Simulation summary

compound & case & functional & remark & result \\
\hline
largely disordered TiZr gate electrode on amorphous ZrO₂ & - & r²SCAN & a learned potential made the glass & work function of the separated electrode 3.608 eV; rigid work of separation 4.855 J m⁻² \\
Y₂In/Si (111) Schottky contact & - & r²SCAN with HSE06 band edges & this method failed its lab check & φBn 0.29 eV; φBp 0.83 eV \\
H interstitial at the WSi₂/Si interface with WSi₂(110) ∥ Si(111) & 0.49×10¹⁴ per cm² & r²SCAN & another sort of site lies lower; a nearly equal site gives another shift; the contact is strongly strained; an idealized interface; this method failed its lab check & energy change on moving the impurity from bulk silicon to the interface -1.34 eV; dopant energy at the interface relative to that in bulk WSi₂ -1.22 eV \\
MgPd (110) [Pm-3m] on an InVO₄ (001) [Cmcm] substrate & - & r²SCAN+rVV10 & - & minimum interfacial distance 1.98 Å; interface dipole barrier 0.02 eV \\
ZrSeS/PdSe₂ van der Waals heterostructure & - & HSE06 with r²SCAN's spin-orbit shift & - & calculated energy gap of PdSe₂ 2.252 eV; calculated energy gap of ZrSeS 1.376 eV \\
film of SrBi₂O₄ (100) [C2/m] on LiAlSi (110) [F-43m] & - & r²SCAN+rVV10 with HSE06 band edges & - & valence band offset ΔEv (positive if lower in LiAlSi) -3.01 eV; conduction band offset ΔEc (positive if lower in LiAlSi) 0.06 eV \\
largely disordered LuTc gate electrode on amorphous HfO₂, with 2 O/nm² at the interface & - & r²SCAN & a learned potential made the glass; this method failed its lab check & effective gate work function φm,eff 3.552 eV \\
I41/a HfGeO4(001) on R-3c InBO3(10-14) & - & r²SCAN+rVV10 with HSE06 band edges & - & valence band offset ΔEv (positive if lower in InBO₃) -0.57 eV; conduction band offset ΔEc (positive if lower in InBO₃) 0.91 eV \\